Simulation summary

HSE06//r2SCAN+rVV10 run on initially clean bixbyite In₂O₃(111) after adsorption of 6.8 HCl/nm², reaction HCl(g) → HCl(surface, split or whole), lateral cell area of 1.78 nm² (remark: not checked against measurements; a rebuilt layer, which a real surface needn't reach) finished: mean differential reaction energy over the range from zero to this coverage = -1.44 eV, mean energy change of the reaction on going from 5.1 nm⁻² to this coverage = -1.27 eV